Simulation summary

When N on O's site in amorphous InGaZnO4 (cooled at 270 K/ps) (at an O site originally bonded to Zn at 2.00 Å, Zn at 2.00 Å, In at 2.09 Å, Ga at 2.26 Å) is calculated with HSE06 (relaxed in HSE06) (remark: a learned potential made the glass; not checked against measurements, and a related check on crystals missed; one site in one model), the transition level below conduction band (0/-1) is 0.50 eV and the transition level above valence band (0/-1) is 1.86 eV.